First-principles data

TlLaF4 (space group P4/mmm)
functional: PET-MAD-S 1.6 (machine-learned potential)
E<sub>f</sub>: -3.63 eV per atom

Pt<sub>4</sub>Ni<sub>6</sub>LiAu intermetallic (space group I4/mmm)
functional: MACE-MPA-0 (machine-learned potential)
E<sub>f</sub>: -0.09 eV per atom

SnSeTe (space group P6<sub>3</sub>mc)
functional: LDA
E<sub>f</sub>: -0.17 eV per atom

tungsten aluminum sulfide (WAlS<sub>4</sub>) (space group C2/m)
functional: rev-vdW-DF2
E<sub>f</sub>: -0.86 eV per atom

CuNCO (space group Cmcm)
functional: rVV10
E<sub>f</sub>: 0.25 eV per atom

Mg<sub>6</sub>Ag<sub>2</sub>Pd intermetallic (space group P-3m1)
functional: HSE06
remark: doubtful: it includes the strain energy of another functional's geometry
E<sub>f</sub>: -0.29 eV per atom

Zr4ZnSiC2 (space group P-6m2)
functional: HSE06
remark: doubtful: it includes the strain energy of another functional's geometry
E<sub>f</sub>: -0.75 eV per atom

KLiGeCl6 (space group F-43m)
functional: PET-OMat-S (machine-learned potential)
E<sub>f</sub>: -1.38 eV per atom

MgLaCu intermetallic (space group P4/nmm)
functional: HSE06
E<sub>f</sub>: -0.12 eV per atom

RuRh<sub>4</sub>Al<sub>5</sub> intermetallic (space group P4/m)
functional: LDA
remark: doubtful: it includes the strain energy of another functional's geometry
E<sub>f</sub>: -1.03 eV per atom

Ag2 Al1 S4 Sb1 (space group I-4)
functional: r2SCAN
E<sub>f</sub>: -0.48 eV per atom

CsInBr3 (space group Fm-3m)
functional: PBEsol
E<sub>f</sub>: -1.35 eV per atom

lithium beryllium arsenide (LiBeAs) (space group P6<sub>3</sub>mc)
functional: PBEsol+D3(BJ)
remark: doubtful: it includes the strain energy of another functional's geometry
E<sub>f</sub>: -0.49 eV per atom

vanadium indium zinc carbide (V<sub>4</sub>InZnC<sub>2</sub>) (space group P-6m2)
functional: HSE06
E<sub>f</sub>: -0.46 eV per atom

gamma-MgH<sub>2</sub>, initial structure: Pbcn
functional: LDA
E<sub>f</sub>: -0.30 eV per atom
experiment: MgH2 (rutile type, P42/mnm): formation enthalpy -74.5 kJ/mol (298 K)

tungsten zinc cadmium germanide (W<sub>3</sub>Zn<sub>2</sub>CdGe<sub>6</sub>) (space group Fmmm)
functional: AM05
remark: doubtful: it includes the strain energy of another functional's geometry
E<sub>f</sub>: 0.40 eV per atom

TiPS (space group Immm)
functional: r2SCAN
E<sub>f</sub>: -1.20 eV per atom

Hf2SnZrSe8 (space group P3m1)
functional: MACE-MPA-0 (machine-learned potential)
remark: doubtful: it includes the strain energy of another functional's geometry
E<sub>f</sub>: -1.09 eV per atom

GaLiSeS (space group I2<sub>1</sub>2<sub>1</sub>2<sub>1</sub>)
functional: HSE06
E<sub>f</sub>: -1.10 eV per atom

calcium hafnium antimonide (CaHfSb<sub>2</sub>) (space group R3m)
functional: AM05
E<sub>f</sub>: -0.70 eV per atom

TiTaWPt intermetallic (space group P4mm)
functional: r2SCAN
E<sub>f</sub>: -0.47 eV per atom

lutetium platinum phosphide (LuPtP) (space group P-6m2)
functional: HSE06
E<sub>f</sub>: -1.48 eV per atom

titanium vanadium molybdenum nitride (Ti<sub>2</sub>VMoN<sub>2</sub>) (space group Imm2)
functional: optPBE-vdW
E<sub>f</sub>: -1.00 eV per atom

Pt<sub>2</sub>Ag<sub>2</sub>Zn intermetallic (space group I4/mmm)
functional: PBEsol
E<sub>f</sub>: -0.24 eV per atom